Within r2SCAN, the (121) facet of Cu6AuO8 in Immm is found to have a surface energy σ of 1.09 J/m².
Within r²SCAN+rVV10, the (10-13) facet of LaTeF in P6_3/mmc is found to have a surface energy σ of 0.81 J/m².
Within r2SCAN, the (0001) facet of Sc7As3S6 in P-31m is found to have a surface energy σ of 0.67 J/m².
Within r²SCAN+rVV10, the (10-10) facet of KWO3 in P6_3/mmc is found to have a surface energy σ of 1.37 J/m².
The (11-1) facet of Li12Mg3Hf2Zr7N18 in C2/m was studied in r2SCAN, where its surface energy σ equals 2.03 J/m².
Within r2SCAN, the (001) facet of Y2NiRhBi2 in P-4m2 (without spin polarization) is found to have a surface energy σ of 1.06 J/m².
The (111) facet of SrNdAlGeO6 in P4_2/m was studied in r2SCAN, where its surface energy σ equals 1.58 J/m².
The (110) facet of BaO in I4_1md was studied in r2SCAN, where its surface energy σ equals 0.57 J/m².
The (01-18) facet of Na2LuBiTe4 in R-3m was studied in r²SCAN+rVV10, where its surface energy σ equals 0.42 J/m².
The (110) facet of Al2Ge2O7 in C2/c was studied in r2SCAN, where its surface energy σ equals 1.28 J/m².
Within r²SCAN+rVV10, the (001) surface of Sr3MgGeTe2 in P4/nmm is found to have a surface energy σ of 0.39 J/m².
The (20-1) surface of MgVO2 in P2/m was studied in r2SCAN, where its surface energy σ equals 2.00 J/m².
The (10-1) facet of Ca2PaN3 in C2/m was studied in r2SCAN, where its surface energy σ equals 0.90 J/m².
The (021) facet of Ni3B in Pnma (without spin polarization) was studied in r²SCAN+rVV10, where its surface energy σ equals 2.92 J/m².
The (100) facet of Ba4Hf3Nb4O15 in P4/mmm was studied in r2SCAN, where its surface energy σ equals 1.31 J/m².
The (110) facet of Ti2MoSi in F-43m was studied in r2SCAN, where its surface energy σ equals 1.97 J/m².
The (10-14) surface of Li4TaNb3O12 in R3 was studied in r2SCAN, where its surface energy σ equals 0.93 J/m².
The (30-1) facet of Lu12Zr11PO41N in Cm was studied in r2SCAN, where its surface energy σ equals 1.22 J/m².
The (10-15) facet of β-GaGeTe was studied in r²SCAN+D4 (remark: may be polar), where its surface energy σ equals 0.73 J/m².
The (101) facet of Tl6HgMoP8O16F16 in C2/m was studied in r²SCAN+rVV10 (remark: perhaps lowered by a distortion), where its surface energy σ equals 0.21 J/m².
Within r2SCAN, the (0001) facet of Cu13Be3Ge2 in P-6m2 is found to have a surface energy σ of 1.40 J/m².
The (102) facet of TaNb2O6 in P4_2/mnm was studied in r2SCAN, where its surface energy σ equals 1.19 J/m².
Within r²SCAN+rVV10, the (001) facet of Cd14TiTe16 in P-42m is found to have a surface energy σ of 0.39 J/m².
The (031) facet of Zr3Pt2CuInSn2 in Imm2 was studied in r2SCAN, where its surface energy σ equals 1.66 J/m².